| formula | system | theory | remark | enthalpy at 298 K relative to the separated reactants [kJ/mol] |
|---|---|---|---|---|
| reactant complex of the gas-phase oxidative addition Ir(Me-amd)(CO)2 + SiH2Cl2 → Ir(Me-amd)(SiH2Cl)Cl(CO)2 | singlet; Me-amd: N,N'-dimethylacetamidinate | ωB97M-V//ωB97X-D3(BJ) | not checked against measurements | -26.8 |
| reactant complex of the gas-phase protolysis Ru(EtCp)(dmpd) + HCOOH → Ru(HCOO)(dmpd) + EtCpH | singlet; EtCpH: 1-ethylcyclopentadiene, dmpd: 2,4-dimethylpentadienyl | PBE0-D3(BJ)//ωB97X-D3(BJ) | not checked against measurements | -40.4 |
| intermediate of the gas-phase oxidative addition Ir(EtCp)(CO) + SiH2Cl2 → IrH(SiHCl2)(EtCp)(CO) | triplet state, old and new bonds both present | PBE0-D3(BJ)//ωB97X-D3(BJ) | not checked against measurements; strong spin-orbit coupling is left out | -33.4 |
| product complex of the gas-phase ligand exchange Rh(hfac)(CO)2 + SiH(CH3)3 → RhH(CO)2 + Si(CH3)3(OC(CF3)(CHC(CF3)(O))) | singlet; hfac: hexafluoroacetylacetonate | ωB97M-V//ωB97X-D3(BJ) | not checked against measurements | 15.9 |
| an intermediate of the gas-phase silylation Hf(N(CH3)2)4 + SiH2Cl2 → Hf(N(CH3)2)3(SiHCl2) + HN(CH3)2 | singlet, whose only reacting bonds are the old Hf-N and the new H-N | PBE0-D3(BJ)//ωB97X-D3(BJ) | not checked against measurements | 0.9 |
| Ti(CH₃)Cl₂···SiCl₄ product complex formed by gas-phase abstraction from Ti(CH₃)Cl₃ by SiCl₃ | doublet state | ωB97M-V//ωB97X-D3(BJ) | not checked against measurements | -98.5 |
| the reactant complex of the gas-phase ligand exchange AlF3 + SiCl(CH3)3 → AlClF2 + SiF(CH3)3 | singlet | r2SCAN-D4//ωB97X-D3(BJ) | not checked against measurements | -87.6 |
| the reactant complex of the gas-phase silylation Co(acac)2 + SiHCl3 → Co(SiCl3)(acac) + Hacac | quartet; Hacac: acetylacetone (enol), acac: acetylacetonate | PBE0-D3(BJ)//ωB97X-D3(BJ) | not checked against measurements | -23.6 |